Calculated properties

PBEsol predicts that NaCl-type calcium telluride (remark: without LO-TO splitting) has a maximum zone-center phonon frequency (no LO-TO splitting) of 162 cm-1.

r2SCAN gives trigonal ordered In0.5Al0.5P [#156] a me* of 0.40 m_e.

r2SCAN gives L1₂-ordered AgPd3 (remark: doubtful: it includes the strain energy of another functional's geometry) an enthalpy of mixing ΔH_mix with respect to pure Fm-3m silver and Fm-3m palladium of -40.97 meV per atom.

When Nb (Im-3m) is measured, the shear modulus is 37 GPa, the Young's modulus is 105 GPa (293 K, isotropic aggregate), the C11 is 247.4 GPa (bcc, single crystal, ultrasonic), the C12 is 135 GPa (bcc), the C44 is 28.4 GPa (bcc) and the Poisson's ratio is 0.397 (bcc). PET-OMAD-S (machine-learned potential) predicts that Nb [Im-3m] has a GH of 22.19 GPa, a Hill Young's modulus EH of 63.40 GPa, an elastic constant C11 of 196.3 GPa, an elastic constant C12 of 123.0 GPa, an elastic constant C44 of 15.66 GPa and a νH of 0.428.